Simulation summary

| Crystal | Symmetry | Theory | F_vib including zero-point energy at 50 K [meV atom⁻¹] | F_vib including zero-point energy at 100 K [meV atom⁻¹] | F_vib including zero-point energy at 200 K [meV atom⁻¹] | F_vib including zero-point energy at 298 K [meV atom⁻¹] | F_vib including zero-point energy at 600 K [meV atom⁻¹] | F_vib including zero-point energy at 1000 K [meV atom⁻¹] |
|---|---|---|---|---|---|---|---|---|
| MnSn2 | I4/mcm | r2SCAN | 21 | 14 | -12 | -51 | -212 | -486 |
| Cu1 Fe1 La1 O6 | P1, no. 1 | r2SCAN+U | 62 | 60 | 48 | 28 | -69 | -254 |
| V2GaC | P63/mmc | r2SCAN | 64 | 62 | 53 | 36 | -52 | -225 |
| S1 Se4 Zn5 | P3m1, no. 156 | r2SCAN | 30 | 25 | 5 | -26 | -165 | -408 |